Simulation summary

Task: estimate the transition-state theory on rev-vdW-DF2//r2SCAN+rVV10 result for the reaction MoCl5 → MoCl4* + Cl* at a full inhibitor layer of benzenethiol (bound by PhSH → C6H5* + S* + ½ H2; 2.0 per nm²) on pristine Mo(110) (1.54 nm² cell, gas at 10 Pa) (remark: not checked against measurements; an upper limit; other bonds change too; the inhibitors move aside, over an unknown barrier; with estimated vibrations).
Answer: base-10 logarithm of the per-site net rate in s⁻¹ at 250 °C, assuming no competing reactions 4.1, base-10 logarithm of the per-site net rate in s⁻¹ at 400 °C, assuming no competing reactions 4.1 and base-10 logarithm of the per-site net rate in s⁻¹ at 550 °C, assuming no competing reactions 4.0

Q: What does transition-state theory on HSE06-D3(BJ)//r2SCAN+rVV10 give for the reaction O-[C5H13O2Si]* + Ru(EtCp)(dmpd) → O-Ru(EtCp)* + [C5H13O2Si]dmpd (Ru(EtCp)(dmpd) = (2,4-dimethylpentadienyl)(ethylcyclopentadienyl)ruthenium) at a full inhibitor layer of trimethoxy(propyl)silane (bound by Si(nPr)(OMe)3 + H* → SiC5H13O2* + CH4O; 2.8 per nm²), less one molecule per cell, on amorphous SiO₂ surface with an OH density of 4.1 nm⁻² (1.45 nm² cell, gas at 10 Pa) (remark: not checked against measurements; a higher saddle may lie on the way; from a constrained structure, not a true saddle; one patch of a glass that a learned potential made; the separated products may be too high; the slab has a lower form; with estimated vibrations)?
A: The base-10 logarithm of the per-site net rate in s⁻¹ at 150 °C, assuming no competing reactions is -29.3, the base-10 logarithm of the per-site net rate in s⁻¹ at 250 °C, assuming no competing reactions is -23.8 and the base-10 logarithm of the per-site net rate in s⁻¹ at 350 °C, assuming no competing reactions is -20.3.

Task: estimate the transition-state theory on r2SCAN+rVV10 result for the reaction [C4H11O3P]* + Ru(tmm)(CO)3 → [C4H11O3P]Ru(tmm)(CO)2* + CO (Ru(tmm)(CO)3 = tricarbonyl(trimethylenemethane)ruthenium) at a full inhibitor layer of butylphosphonic acid (bound by BuPO3H2 → PC4H10O3* + ½ H2; 5.4 per nm²) on bare W(110) (1.48 nm² cell, gas at 10 Pa) (remark: not checked against measurements; from a constrained structure, not a true saddle; the final products' energy is unknown; with estimated vibrations).
Answer: base-10 logarithm of the per-site net rate in s⁻¹ at 150 °C, assuming no competing reactions -74.4, base-10 logarithm of the per-site net rate in s⁻¹ at 250 °C, assuming no competing reactions -60.8 and base-10 logarithm of the per-site net rate in s⁻¹ at 350 °C, assuming no competing reactions -51.6

Task: estimate the transition-state theory on HSE06-D3(BJ)//r2SCAN+rVV10 result for the reaction Si-H* + PCl3 → Si-Cl* + PHCl2 on Si(110), with one H on each top Si atom (1.25 nm² cell, gas at 10 Pa) (remark: r2SCAN+rVV10 missed its lab check on sticking probabilities).
Answer: base-10 logarithm of the per-site net rate in s⁻¹ at 150 °C, assuming no competing reactions -17.8, base-10 logarithm of the per-site net rate in s⁻¹ at 250 °C, assuming no competing reactions -14.4, base-10 logarithm of the per-site net rate in s⁻¹ at 350 °C, assuming no competing reactions -12.0 and base-10 logarithm of the per-site net rate in s⁻¹ at 450 °C, assuming no competing reactions -10.2

Q: What does transition-state theory on r2SCAN+rVV10 give for the reaction MeSH → SMe* + H* (by S-H scission, on the surface's metal atoms; MeSH = methanethiol) on pristine TiN(100) (1.16 nm² cell, gas at 10 Pa) (remark: this method missed its lab check on sticking probabilities; a structure isn't fully relaxed; assumes that the H is carried off)?
A: The base-10 logarithm of the per-site net rate in s⁻¹ at 150 °C, assuming no competing reactions is 3.8, the base-10 logarithm of the per-site net rate in s⁻¹ at 250 °C, assuming no competing reactions is 3.2, the base-10 logarithm of the per-site net rate in s⁻¹ at 350 °C, assuming no competing reactions is 2.8 and the base-10 logarithm of the per-site net rate in s⁻¹ at 450 °C, assuming no competing reactions is 2.6.

Q: What does transition-state theory on rev-vdW-DF2//r2SCAN+rVV10 give for the reaction SiH3(NSi2H6) → SiH3* + NSi2H6* on bare Cu(111) (0.88 nm² cell, gas at 10 Pa) (remark: this method missed its lab check on sticking probabilities; the product can fall back, so it assumes a further step that takes 1 s; with estimated vibrations)?
A: The base-10 logarithm of the per-site net rate in s⁻¹ at 150 °C, assuming no competing reactions is -12.2, the base-10 logarithm of the per-site net rate in s⁻¹ at 250 °C, assuming no competing reactions is -12.8, the base-10 logarithm of the per-site net rate in s⁻¹ at 350 °C, assuming no competing reactions is -13.1 and the base-10 logarithm of the per-site net rate in s⁻¹ at 450 °C, assuming no competing reactions is -13.4.

Task: estimate the transition-state theory on r2SCAN+rVV10 result for the reaction [C5H7O2]* + Hf(NEtMe)4 → NEtMe* + [C5H7O2]Hf(NEtMe)3* (Hf(NEtMe)4 = tetrakis(ethylmethylamido)hafnium) at a full inhibitor layer of acetylacetone (enol) (bound by Hacac + OH* → C5H7O2* + H2O; 3.3 per nm²), less one molecule per cell, on amorphous HfO2 with 6.7 OH per nm² (1.19 nm² cell, gas at 10 Pa) (remark: not checked against measurements; crowded by its periodic images; from a constrained structure, not a true saddle; one patch of a glass that a learned potential made; other bonds change too; the product can fall back, so it assumes a further step that takes 1 s; with estimated vibrations).
Answer: base-10 logarithm of the per-site net rate in s⁻¹ at 150 °C, assuming no competing reactions -25.3, base-10 logarithm of the per-site net rate in s⁻¹ at 250 °C, assuming no competing reactions -22.1 and base-10 logarithm of the per-site net rate in s⁻¹ at 350 °C, assuming no competing reactions -20.9

Task: estimate the transition-state theory on rev-vdW-DF2//r2SCAN+rVV10 result for the reaction [C4H9S]* + MoCl5 → Cl* + [C4H9S]MoCl4 at a full inhibitor layer of butanethiol (bound by BuSH → C4H9S* + H*; 5.1 per nm²), less one molecule per cell, on bare C54-TiSi2(001) (1.57 nm² cell, gas at 10 Pa) (remark: not checked against measurements; no saddle was found; the products lie above the transition state; the slab has a lower form; with estimated vibrations).
Answer: base-10 logarithm of the per-site net rate in s⁻¹ at 250 °C, assuming no competing reactions 1.6, base-10 logarithm of the per-site net rate in s⁻¹ at 400 °C, assuming no competing reactions 3.7 and base-10 logarithm of the per-site net rate in s⁻¹ at 550 °C, assuming no competing reactions 3.9

Task: estimate the transition-state theory on r2SCAN+rVV10 result for the reaction Hacac → acac* + H* (by O-H scission; Hacac = acetylacetone (enol)) on pristine Co(0001) (0.84 nm² cell, gas at 10 Pa) (remark: this method missed its lab check on sticking probabilities; assumes that the H is carried off; with estimated vibrations).
Answer: base-10 logarithm of the per-site net rate in s⁻¹ at 150 °C, assuming no competing reactions 4.4, base-10 logarithm of the per-site net rate in s⁻¹ at 250 °C, assuming no competing reactions 4.3, base-10 logarithm of the per-site net rate in s⁻¹ at 350 °C, assuming no competing reactions 4.1 and base-10 logarithm of the per-site net rate in s⁻¹ at 450 °C, assuming no competing reactions 3.6

Task: estimate the transition-state theory on HSE06-D3(BJ)//r2SCAN+rVV10 result for the reaction Ru(tmm)(CO)3 → Ru(tmm)(CO)2* + CO (Ru(tmm)(CO)3 = tricarbonyl(trimethylenemethane)ruthenium) at a full inhibitor layer of acetylacetone (enol) (bound by Hacac + OH* → C5H7O2* + H2O; 3.6 per nm²), less one molecule per cell, on amorphous Al₂O₃ surface with an OH density of 7.2 nm⁻² (1.11 nm² cell, gas at 10 Pa) (remark: not checked against measurements; an unconfirmed saddle; one patch of a glass that a learned potential made; the slab has a lower form; with estimated vibrations).
Answer: base-10 logarithm of the per-site net rate in s⁻¹ at 150 °C, assuming no competing reactions -22.6, base-10 logarithm of the per-site net rate in s⁻¹ at 250 °C, assuming no competing reactions -18.4 and base-10 logarithm of the per-site net rate in s⁻¹ at 350 °C, assuming no competing reactions -15.4

Q: What does transition-state theory on rev-vdW-DF2//r2SCAN+rVV10 give for the reaction Ru(tmm)(CO)3 → Ru(tmm)(CO)2* + CO (Ru(tmm)(CO)3 = tricarbonyl(trimethylenemethane)ruthenium) at a full inhibitor layer of aniline (bound by aniline + OH* → C6H6N* + H2O; 2.7 per nm²), less one molecule per cell, on amorphous TiO₂ surface with an OH density of 4.1 nm⁻² (1.46 nm² cell, gas at 10 Pa) (remark: not checked against measurements; an unconfirmed saddle; one patch of a glass that a learned potential made; with estimated vibrations)?
A: The base-10 logarithm of the per-site net rate in s⁻¹ at 150 °C, assuming no competing reactions is -13.2, the base-10 logarithm of the per-site net rate in s⁻¹ at 250 °C, assuming no competing reactions is -10.9 and the base-10 logarithm of the per-site net rate in s⁻¹ at 350 °C, assuming no competing reactions is -9.3.

Q: What does transition-state theory on optB88-vdW//r2SCAN+rVV10 give for the reaction HfCp(NMe2)3 → C11H22HfN3* + H* (by C-H scission; HfCp(NMe2)3 = (cyclopentadienyl)tris(dimethylamido)hafnium) at a full inhibitor layer of acetylacetone (enol) (bound by Hacac → C5H7O2* + ½ H2; 2.5 per nm²) on bare Ru(0001) (1.57 nm² cell, gas at 10 Pa) (remark: not checked against measurements; assumes that the H is carried off; the inhibitors move aside, over an unknown barrier; with estimated vibrations)?
A: The base-10 logarithm of the per-site net rate in s⁻¹ at 150 °C, assuming no competing reactions is -7.4, the base-10 logarithm of the per-site net rate in s⁻¹ at 250 °C, assuming no competing reactions is -7.3 and the base-10 logarithm of the per-site net rate in s⁻¹ at 350 °C, assuming no competing reactions is -7.2.

Q: What does transition-state theory on rev-vdW-DF2//r2SCAN+rVV10 give for the reaction N-H* + Hf(NMe2)4 → N-Hf(NMe2)3* + HNMe2 (Hf(NMe2)4 = tetrakis(dimethylamido)hafnium) at a full inhibitor layer of (dimethylamino)trimethylsilane (bound by SiMe3(NMe2) + H* → SiC3H9* + C2H7N; 2.0 per nm²), less one molecule per cell, on OH/NH-covered β-Si₃N₄(0001), with 6.0 OH nm⁻² and 6.0 NH nm⁻² (1.50 nm² cell, gas at 10 Pa) (remark: not checked against measurements; an unconfirmed saddle; other bonds change too; the slab has a lower form; with estimated vibrations)?
A: The base-10 logarithm of the per-site net rate in s⁻¹ at 150 °C, assuming no competing reactions is -6.3, the base-10 logarithm of the per-site net rate in s⁻¹ at 250 °C, assuming no competing reactions is -5.6 and the base-10 logarithm of the per-site net rate in s⁻¹ at 350 °C, assuming no competing reactions is -5.2.

Task: estimate the transition-state theory on rev-vdW-DF2//r2SCAN+rVV10 result for the reaction Hf(MeCp)2Me(OMe) → Hf(MeCp)2(OMe)* + Me* (Hf(MeCp)2Me(OMe) = methoxo(methyl)bis(methylcyclopentadienyl)hafnium) on Cu native-oxide surrogate, Cu₂O(100) with 5.6 bridging OH per square nanometer (1.43 nm² cell, gas at 10 Pa) (remark: this method missed its lab check on sticking probabilities; the product can fall back, so it assumes a further step that takes 1 s; with estimated vibrations).
Answer: base-10 logarithm of the per-site net rate in s⁻¹ at 150 °C, assuming no competing reactions -8.5, base-10 logarithm of the per-site net rate in s⁻¹ at 250 °C, assuming no competing reactions -7.7, base-10 logarithm of the per-site net rate in s⁻¹ at 350 °C, assuming no competing reactions -8.1 and base-10 logarithm of the per-site net rate in s⁻¹ at 450 °C, assuming no competing reactions -9.3

Q: What does transition-state theory on HSE06-D3(BJ)//r2SCAN+rVV10 give for the reaction O-H* + Ru(EtCp)(NC4H4) → O-Ru(EtCp)* + pyrrole (Ru(EtCp)(NC4H4) = (ethylcyclopentadienyl)(pyrrolyl)ruthenium) on amorphous MoO₃ surface bearing 4.1 OH groups per square nanometer, a model of the native oxide on Mo metal (1.46 nm² cell, gas at 10 Pa) (remark: r2SCAN+rVV10 missed its lab check on sticking probabilities; an upper limit; from a constrained structure, not a true saddle; one patch of a glass that a learned potential made; with estimated vibrations)?
A: The base-10 logarithm of the per-site net rate in s⁻¹ at 150 °C, assuming no competing reactions is -0.3, the base-10 logarithm of the per-site net rate in s⁻¹ at 250 °C, assuming no competing reactions is 0.1, the base-10 logarithm of the per-site net rate in s⁻¹ at 350 °C, assuming no competing reactions is -0.2 and the base-10 logarithm of the per-site net rate in s⁻¹ at 450 °C, assuming no competing reactions is -0.3.

Q: What does transition-state theory on ωB97M-V//r2SCAN+rVV10 give for the reaction [C5H7O2]* + Hf(NMe2)4 → NMe2* + [C5H7O2]Hf(NMe2)3* (Hf(NMe2)4 = tetrakis(dimethylamido)hafnium) at a full inhibitor layer of acetylacetone (enol) (bound by Hacac + OH* → C5H7O2* + H2O; 3.0 per nm²) on hydroxylated m-ZrO₂(1̄11) slab carrying 4.5 bridging OH per nm² (1.33 nm² cell, gas at 10 Pa) (remark: not checked against measurements; from a constrained structure, not a true saddle; the final products' energy is unknown; with estimated vibrations)?
A: The base-10 logarithm of the per-site net rate in s⁻¹ at 150 °C, assuming no competing reactions is -47.1, the base-10 logarithm of the per-site net rate in s⁻¹ at 250 °C, assuming no competing reactions is -39.6 and the base-10 logarithm of the per-site net rate in s⁻¹ at 350 °C, assuming no competing reactions is -34.6.